Calculated properties

Within WC, the (100) surface of FeCoB2 (Pmn21) (7.5 Å film) is found to have a D(E) averaged from about 0.2 eV below to about 0.2 eV above EF of 0.624 states/eV per atom, a spin polarisation near the Fermi level of -46.61 % and a maximum spin magnetic moment on a single atom of 2.210 μB.